Simulation summary

| Compound | Symmetry | Case | Functional | Remark | Enthalpy of formation [eV/atom] |
|---|---|---|---|---|---|
| SnZrO₃ | P4mm | - | MACE-MPA-0 (machine-learned potential) | - | -2.54 |
| potassium dichloroargentate | P3̄m1 | - | DFT-LDA | - | -1.37 |
| ordered W₀.₅Mo₀.₅Se₂ | Pmn2₁ | - | DFT-LDA | - | -0.56 |
| Cs₃ZnCl₅ | I4/mcm | - | GGA-PBEsol | - | -1.81 |
| AgMo₃ | R3̄m | - | r2SCAN meta-GGA | doubtful: it includes the strain energy of another functional's geometry | 0.62 |
| ordered In₀.₅Ga₀.₅Te | P4/ncc | - | SCAN | doubtful: it includes the strain energy of another functional's geometry | -0.28 |
| cesium monoantimonide | P6₃/mmc | - | rev-vdW-DF2 | doubtful: it includes the strain energy of another functional's geometry | 0.56 |
| Mg14ZnSn | Amm2 | - | GGA-PBE | - | -0.02 |
| ordered AlAs₀.₅P₀.₅ | P4̄m2 | - | r2SCAN meta-GGA | - | -0.68 |
| Cu₂CeYSe₄ | C2/m | - | GGA-PBEsol | - | -1.09 |
| nickel diarsenide | C2/c | - | GGA-PBE | - | -0.11 |
| MnAl₂B₆ | C2/m | - | PW91 | doubtful: it includes the strain energy of another functional's geometry | -0.13 |
| La₂AuAgSb₄ | P4̄m2 | - | revPBE | - | -0.73 |
| magnesium germanium nitride | P6̄m2 | - | GGA-PBEsol | - | -0.23 |
| CdSn₃O₄ | P4mm | - | PBE+D3 | doubtful: it includes the strain energy of another functional's geometry | -1.14 |
| Ga₅P₂As₂Sb | I4̄m2 | - | PET-OMAD-S (machine-learned potential) | - | -0.28 |
| SrCdSnH2 | P3m1 | - | vdW-DF-cx | - | -0.40 |
| MgCo6Si6 | P6/mmm | - | PET-OMat-S (machine-learned potential) | - | -0.45 |
| BeZn₃S₄ | P3m1 | - | GGA-PBE | - | -0.84 |
| TaNb₂MoCo₈ | P4̄m2 | - | TPSS | doubtful: it includes the strain energy of another functional's geometry | -0.13 |
| CeHgSn | P6₃mc | - | PBE+D3 | doubtful: it includes the strain energy of another functional's geometry | -0.39 |
| CaSnZr2O6 | P4/mmm | - | GGA-PBEsol | - | -2.83 |
| In3GaAl2N6 | P3m1 | - | PET-OMat-S (machine-learned potential) | - | -0.45 |
| In₂AlAsSb₂ | P3m1 | - | PBEsol+D3(BJ) | - | -0.06 |
| TiWCo4 | R-3m | - | MACE-MPA-0 (machine-learned potential) | - | -0.13 |
| LaInN₂ | P4/mmm | - | GGA-PBEsol | - | -0.47 |
| Li₂ScTaTe₄ | P2/m | - | GGA-PBEsol | doubtful: it includes the strain energy of another functional's geometry | -0.80 |
| ordered VSi₀.₅Ge₀.₅ | Pmmm | - | WC | doubtful: it includes the strain energy of another functional's geometry | -0.23 |
| TiNbN₂ | I4₁/amd | - | GGA-PBE | - | -1.38 |
| ordered Si₀.₅Sn₀.₅ | Fm3̄m | - | GGA-PBEsol | doubtful: it includes the strain energy of another functional's geometry | 0.28 |
| NaLaHf₂O₆ | Amm2 | started as Amm2 | GGA-PBE | - | -3.28 |
| ordered Sn₀.₂₅Si₀.₇₅O₂ | P4̄m2 | - | GGA-PBEsol | - | -2.40 |